DFT results

Compound	Symmetry	Case	Functional	Optical constant n of the film at a wavelength of 234 nm	Imaginary part of the film's refractive index at 234 nm
tetragonal bismuth copper oxysulfide	P4/nmm	gap: HSE06, wavelength: 234, period: 100, width: 30, height: 150	r2SCAN+rVV10 with the gap of HSE06, with independent particles	2.68	1.31